Calculated properties

With HSE, we obtain for MoP (Pnma, orthorhombic) a density of states within about 0.2 eV of the Fermi energy of 0.324 states/eV per atom.